With DFT (PBEsol), we obtain for Ba2Sr2AsSe2I (space group P2/m) an average volume per atom of 34.7 Å3/atom.